Formula, Space group, Case, Theory, Remark, Result, experiment
Pb2In2O5, P4/mmm, -, r2SCAN meta-GGA, -, lowest optical phonon frequency at Γ (imaginary shown as negative) -161.9 cm^-1, -
ZnHgCd2S4, "R3m, rhombohedral", -, DFT (PBEsol), -, lowest optical phonon frequency at Γ (imaginary shown as negative) 25.10 cm^-1, -
AuLaF6, "Fm-3m, cubic", -, HSE06 hybrid DFT, doubtful: the result may have an error that comes from the set-up or the analysis, lowest optical phonon frequency at Γ (imaginary shown as negative) -2246 cm^-1, -
fluorite-type In2Au, -, +0.75% [110] uniaxial strain, HSE06 hybrid DFT, -, lowest optical phonon frequency at Γ (imaginary shown as negative) 111.2 cm^-1, -
In5NSb4, "I-4, tetragonal", -, optPBE-vdW, -, lowest optical phonon frequency at Γ (imaginary shown as negative) 40.11 cm^-1, -
AuSr2As, "Fm-3m, cubic", -, r2SCAN meta-GGA, -, "lowest optical phonon frequency at Γ (imaginary shown as negative) 64.70 cm^-1; κl,avg (300 K) 1.330 W/(m·K); average κL at 300 K (isotopically pure) 1.332 W/(m·K)", -
BP, "P-6m2, hexagonal", -3% [1-100] uniaxial strain, GFN1-xTB (tight binding), -, lowest optical phonon frequency at Γ (imaginary shown as negative) -280.1 cm^-1, -
NiSi, "Pmmn, orthorhombic", -, HSE06 hybrid DFT, -, lowest optical phonon frequency at Γ (imaginary shown as negative) 159.8 cm^-1, -
Bi5In2Ga3, "I-4m2, tetragonal", biaxially strained by +1.6% in the (100) plane, r2SCAN meta-GGA, -, lowest optical phonon frequency at Γ (imaginary shown as negative) 26.74 cm^-1, -
SrC2-II, "C2/c, monoclinic", -, DFT (PBEsol), -, lowest optical phonon frequency at Γ (imaginary shown as negative) 54.63 cm^-1, -
Al2GaN3, "P3m1, trigonal", P = 1.5 GPa, DFT (PBEsol), -, "lowest optical phonon frequency at Γ (imaginary shown as negative) 144.1 cm^-1; κl,avg (300 K) 136.9 W/(m·K); phonon thermal conductivity perpendicular to the c-axis at 300 K 164.5 W/(m·K); lattice thermal conductivity parallel to c (300 K) 81.70 W/(m·K); average κL at 300 K (isotopically pure) 144.6 W/(m·K)", -
RbI2, "I4/mmm, tetragonal", -, HSE06 hybrid DFT, -, lowest optical phonon frequency at Γ (imaginary shown as negative) 13.77 cm^-1, -
Ti2ZrHf3N6, "P-6m2, hexagonal", -, DFT (PBEsol), -, "lowest optical phonon frequency at Γ (imaginary shown as negative) 74.24 cm^-1; ρab (phonon-limited, 300 K) 27.76 μΩ-cm; phonon contribution to the c-axis resistivity at 300 K 10.15 μΩ-cm; EPC constant λ 0.350; mean free path of electrons at 300 K 8.896 nm", -
CuPtSc, "Cmcm, orthorhombic", -, DFT (PBEsol), -, lowest optical phonon frequency at Γ (imaginary shown as negative) 84.53 cm^-1; EPC constant λ 0.290; mean free path of electrons at 300 K 7.297 nm, -
NiAu3, P4/mmm, "-4.5% biaxial strain in the (001) plane, other dimensions held", MACE-MPA-0 (machine-learned potential), -, lowest optical phonon frequency at Γ (imaginary shown as negative) 76.45 cm^-1, -
KAgO2, Pmmm, -, SevenNet-l3i5+D3(BJ) (machine-learned potential), -, lowest optical phonon frequency at Γ (imaginary shown as negative) 77.13 cm^-1, -
CuTi2Ge, "P4/mmm, tetragonal", biaxially strained by -1% in the (001) plane, DFT (PBEsol), -, lowest optical phonon frequency at Γ (imaginary shown as negative) 130.3 cm^-1, -
Pb3GeSe4, P4/mmm, on the lattice of Pb3SnSe4, DFT (PBEsol), -, lowest optical phonon frequency at Γ (imaginary shown as negative) -115.1 cm^-1, -
LaNiO2, P4/mmm, -, r2SCAN meta-GGA, doubtful, lowest optical phonon frequency at Γ (imaginary shown as negative) 73.64 cm^-1, -
Tl2NaKI4, "P2/m, monoclinic", +3% [100] uniaxial strain, DFT (PBEsol), -, lowest optical phonon frequency at Γ (imaginary shown as negative) 20.77 cm^-1; mean high-frequency relative permittivity 4.372; isotropically averaged refractive index n(λ → ∞) 2.091, -
GaTi2S, "R3m, rhombohedral", -, r2SCAN meta-GGA, -, lowest optical phonon frequency at Γ (imaginary shown as negative) 114.1 cm^-1, -
La2CdN2, "I4/mmm, tetragonal", -, DFT (PBEsol), -, lowest optical phonon frequency at Γ (imaginary shown as negative) 95.15 cm^-1, -
Cd5Se4Te, "R3m, rhombohedral", -, PET-OMat-S (machine-learned potential), -, lowest optical phonon frequency at Γ (imaginary shown as negative) 22.16 cm^-1, -
Al2In3P2Sb3, "R3m, rhombohedral", biaxially strained by +3% in the (0001) plane, r2SCAN meta-GGA, -, lowest optical phonon frequency at Γ (imaginary shown as negative) 32.14 cm^-1, -
NiCo3, "Pm-3m, cubic", P = 1.5 GPa, DFT (PBEsol), -, lowest optical phonon frequency at Γ (imaginary shown as negative) 186.4 cm^-1, -
AlHg2NaS4, "I-42m, tetragonal", -, r2SCAN meta-GGA, -, lowest optical phonon frequency at Γ (imaginary shown as negative) 16.56 cm^-1, -
ZrCu2Se3, "C2/m, monoclinic", -, r2SCAN meta-GGA, -, "lowest optical phonon frequency at Γ (imaginary shown as negative) 45.78 cm^-1; κl,avg (300 K) 1.442 W/(m·K); average κL at 300 K (isotopically pure) 1.447 W/(m·K)", -
ZrTaNbRu3, P4mm, -, MACE-MPA-0 (machine-learned potential), -, lowest optical phonon frequency at Γ (imaginary shown as negative) 56.00 cm^-1, -
orthorhombic perovskite NbKO3, -, biaxially strained by +2.4% in the (001) plane, DFT (PBEsol), -, lowest optical phonon frequency at Γ (imaginary shown as negative) -226.2 cm^-1; mean high-frequency relative permittivity 5.573; isotropically averaged refractive index n(λ → ∞) 2.361, "unstrained NbKO3 (Amm2): electronic permittivity 4.69, refractive index 2.2 (single crystal, at 633 nm)"
RhNb, "P4/mmm, tetragonal", -, HSE06 hybrid DFT, -, lowest optical phonon frequency at Γ (imaginary shown as negative) 157.7 cm^-1, -
CoTa4Si, "I422, tetragonal", -0.8% [110] uniaxial strain, HSE06 hybrid DFT, -, lowest optical phonon frequency at Γ (imaginary shown as negative) 83.20 cm^-1, -
NiAs-type MgSe, -, biaxially strained by +1.5% in the (0001) plane, DFT (PBEsol), -, "lowest optical phonon frequency at Γ (imaginary shown as negative) 122.7 cm^-1; κl,avg (300 K) 4.038 W/(m·K); phonon thermal conductivity perpendicular to the c-axis at 300 K 3.495 W/(m·K); lattice thermal conductivity parallel to c (300 K) 5.125 W/(m·K); average κL at 300 K (isotopically pure) 4.144 W/(m·K)", -